Computed values

6-layer WS₂ in AbA BcB AbA CaC AbA BcB stacking (stacking order: bottom → top, anions: uppercase) was studied in optB86b-vdW (remark: not checked against measurements), where its valence band edge E_v relative to the vacuum above the top surface equals -5.366 eV and its CBM energy referenced to the top-surface vacuum level equals -4.290 eV.
Within harmonic transition-state theory on r²SCAN+rVV10//rev-vdW-DF2, the reaction Rh(cod)(Cp)* → Rh(cod)* + (Cp)* on Rh(211) precovered with 1.1 (Cp) per nm² (1.78 nm² cell, cod: 1,5-cyclooctadiene) (remark: the same calculation in rev-vdW-DF2 missed its lab check on clean surfaces' barriers; the slab's lower magnetic state isn't used; may be too fast, as any rise to the separated fragments isn't counted) is found to have a base-10 logarithm of the reaction probability per incident gas molecule at 300 °C, if not blocked by the layer of 0.0.
a freestanding HfO₂ membrane with (001) faces and 6 cation layers, derived from the antipolar orthorhombic Pbca polymorph (hkl in the 10.0 × 5.2 × 5.0 Å cell setting, 2 H₂O/52 Å² adsorbed on each face) was studied in r²SCAN+rVV10 (remark: this method missed its lab check; the bare film is only metastable), where its E_ads per H₂O on the clean slab (negative if exothermic) equals -1.955 eV.
An O atom (bonded to 1 In and 2 Ga; to 1 In, 2 Ga and 1 Zn without the defect; 3.01 Å from the defect) at interstitial H (charge +1; as a hydroxyl; nearest metals Ga at 2.4 Å, Ga at 2.6 Å, In at 2.7 Å, Ga at 2.8 Å and Ga at 3.0 Å) in amorphous indium gallium zinc oxide with an atomic ratio of In:Ga:Zn = 2:3:1 was studied in r²SCAN (remark: not checked against measurements; a learned potential made the glass; without the cell's charged background, about 0.2 eV higher per unit of positive charge; with the core hole its sign may differ), where its O 1s binding energy shift in the initial-state approximation, relative to the O mean in the pristine film equals 0.13 eV and its initial-state O 1s core-level shift (CLS) from the same atom's binding energy in the pristine structure equals -0.28 eV.
Within r²SCAN+rVV10, an F atom (bonded to B, and to Zr of the surface; accepting an H bond from O; one of 2 alike) of intact adsorbed BF3 on hydroxylated m-ZrO₂(1̄11) at a bridging OH coverage of 4.5 nm⁻² (surface coverage 0.75 nm⁻²) (remark: a bond of the surface opens) is found to have a d(F–B) of 1.45 angstrom, a length of the F-Zr bond to the substrate of 2.47 angstrom, a hydrogen-bond distance to the H of the donor O–H group of 2.13 angstrom and a height relative to the topmost heavy atom of the surface before adsorption of 0.5 angstrom.
the reaction SiH2I2* → SiH2I* + I* on Ni/Si-terminated NiSi(111) precovered with 1.9 Me-amd per nm² (1.54 nm² cell, Me-amd: N,N'-dimethylacetamidinate) was studied in optB88-vdW//rev-vdW-DF2 (remark: the same calculation in rev-vdW-DF2 missed its lab check on clean surfaces' barriers; the saddle has no imaginary mode on a rigid slab; the layer rearranges into a higher form than its reference, and a lower one may exist; the search may have missed a lower arrangement of the layer; the barrier may be too low, as DFT didn't follow the whole path), where its transition-state energy referenced to the vapor-phase reactant equals -1.06 eV.
Within transition-state theory on rev-vdW-DF2 on r²SCAN+rVV10 geometries, one He atom in SiOₓ glass (x = 1.5, simulated as Si₄₄O₆₆) (remark: not checked against measurements; the glass is a bond-switching model; uncertain by an order of magnitude or more; a real film may be far more permeable) is found to have a log10 permeability in mol/(m s Pa) at 25 °C (dilute-gas limit, median of 5 cells) of -17.0, a log10 permeability in mol/(m s Pa) at 200 °C (dilute-gas limit, median of 5 cells) of -15.6, a log10 permeability in mol/(m s Pa) at 400 °C (dilute-gas limit, median of 5 cells) of -14.8 and a log10 permeability in mol/(m s Pa) at 900 °C (dilute-gas limit, median of 5 cells) of -14.0.
the reaction Si2H6* → 2 SiH3* on Si-terminated CoSi2(111) precovered with 0.7 iPr-dad per nm² (1.49 nm² cell, iPr-dad: 1,4-diisopropyl-1,4-diazabutadiene) was studied in optB88-vdW//rev-vdW-DF2 (remark: the same calculation in rev-vdW-DF2 missed its lab check on clean surfaces' barriers; the clean surface's cell may differ in width), where its ΔΔE_TS (covered − clean, each vs. gas phase) equals -0.11 eV.
Hf on Ta's site in amorphous Ta40W35Si25 (mean over sites) was studied in r²SCAN (remark: a learned potential made the glass), where its QTAIM charge of Hf equals 1.29 e, its V_Bader(Hf) equals 13.2 Å^3, its magnetic moment per Hf atom equals 0 Bohr magnetons and its nearest-neighbor distance of Hf equals 2.58 angstrom.
A C atom (in C4H10AlO; bonded to H, O and 2 C) of the adsorbed product of the step O-H* + AlMe2(OiPr) → O-AlMe(OiPr)* + CH4 on amorphous SiO2 with 4.1 OH per nm² (coverage 0.69 per nm²) was studied in r²SCAN on r²SCAN+rVV10 geometries (remark: one small patch, and a learned potential made the glass; the surface is metastable, as it has a lower form; the product may have lower forms), where its Bader charge on C in the ground state equals 0.49 e, its q_Bader(C) with the core hole (hole charge included) equals -0.59 e and its increase in the adsorbate's Bader electron population with the core hole (an overestimate of the charge transfer) equals 0.08.
Within r²SCAN ΔSCF on r²SCAN+rVV10 geometries, a surface Al atom (bonded to 7 Al, and to O of the adsorbate; 0.2 Å above the adsorbate-free surface's top heavy atom) beside intact adsorbed HCOOH on adsorbate-free Al(111) (surface coverage 0.91 nm⁻²) (remark: its lab check passed, but had no case like this) is found to have an Al 2p3/2 binding energy (referenced to the Fermi level, calibrated to one measured line) of 72.87 eV, an E_B(Al 2p3/2) − E_B(substrate Al 2p3/2) of 0.22 eV, an initial-state contribution to the Al 2p3/2 core-level shift relative to the substrate peak of 0.05 eV and a final-state (screening) contribution to the Al 2p3/2 binding energy shift from the substrate line of 0.17 eV.
gaseous Al(NEt2)3 (name: tris(diethylamido)aluminium) was studied in G0W0@ωB97X-D3(BJ)//ωB97X-D3(BJ) (remark: not checked against measurements), where its ionization energy of occupied level 14, counted from the highest, degenerate levels grouped equals 16.0 eV, its ionization energy of occupied level 15, counted from the highest, degenerate levels grouped equals 18.8 eV, its ionization energy of occupied level 16, counted from the highest, degenerate levels grouped equals 19.2 eV, its ionization energy of occupied level 17, counted from the highest, degenerate levels grouped equals 20.3 eV, its ionization energy of occupied level 18, counted from the highest, degenerate levels grouped equals 22.6 eV and its ionization energy of occupied level 19, counted from the highest, degenerate levels grouped equals 24.1 eV.
The reaction NH2(surface) + HBr(g) → Br(surface) + NH3(g) on rearranged NH₂/NH-terminated amorphous Si₃N₄ after replacement of 1.7 NH₂/nm² with Br (A = 1.16 nm² per surface cell) was studied in rev-vdW-DF2//r²SCAN+rVV10 (remark: not checked against measurements; its edge-sharing tetrahedra may be unusually reactive; one patch of a glass that a learned potential made; the starting surface has a lower form), where its average reaction energy from 0.9 per nm² to this coverage equals -0.34 eV.
MgZnO₂:Si (Pmc2₁, No. 26) with Si substituting for 3.12% of the Zn (6.6×10²⁰ cm⁻³) (long-range-ordered alloy, regularly spaced neutral dopants, constrained to the pristine r2SCAN cell, no SO coupling) was studied in r²SCAN (remark: not checked against measurements), where its electron–dopant scattering potential (rms matrix element × cell volume) for states 0.56 Å⁻¹ apart and 0.78 eV from the band edge equals 110 eV Å³.
The etch step (*Si)(*SiH)2Si(NH2) + HCl(g) → (*Si)(*SiH)SiCl(NH2) + *SiH2 (HCl breaking the Si-Si chain bond) on Si(110), with one H on each top Si atom (1.25 nm² cell) was studied in r²SCAN+rVV10, where its length of the newly formed Si–Cl bond in the product equals 2.21 angstrom and its length of the newly formed Si–H bond in the product equals 1.53 angstrom.
an O vacancy with added 2 H near the interface of Al2O3 on In0.5Ga0.5As(110) (0.3 Å into the amorphous Al2O3 from interface 1, the upper (110) face of In0.5Ga0.5As against Al2O3) was studied in HSE (remark: one site in one model; one charge is only metastable; this method missed its lab check), where its +1/0 trap level above the In₀.₅Ga₀.₅As valence band edge equals -0.08 eV.